First-principles data

PBEsol predicts that Si: silicon with 3 B and 1 Ga added, and 3 Si removed, structure a1b76d has a ΔE vs. initial structure of -0.67 eV. PBEsol predicts that Al2O3: α-Al2O3 with 1 C, 1 N and 1 O added, and 2 Al removed, in charge state −1, structure 054df7 has a ΔE vs. initial structure of 0.05 eV. r²SCAN predicts that MoSe2: monolayer MoSe2 with 1 F, 1 Mo and 1 O added, and 1 Se removed, structure 2d5a48 has a ΔE vs. initial structure of -6.21 eV. PBEsol predicts that BN: monolayer hexagonal BN with 3 C added and 1 N removed, structure f70a25 has a ΔE vs. initial structure of -0.16 eV. PBEsol gives HfO2: monoclinic HfO2 with 1 N, 1 Si and 1 H added, and 1 O removed, in charge state +2, structure eef6aa a ΔE vs. initial structure of 1.04 eV. PBEsol gives MgO: MgO with 1 B, 1 O and 2 H added, and 2 Mg removed, in charge state −1, structure 8e69ce a ΔE vs. initial structure of -0.38 eV. PBEsol gives SiC: 4H-SiC with 2 Al and 1 C added, and 3 Si removed, in charge state −2, structure baed90 a ΔE vs. initial structure of -0.05 eV. r²SCAN gives InP: the InP(110) surface with 1 Cl, 1 S and 2 H added, structure 77328b a ΔE vs. initial structure of -1.20 eV.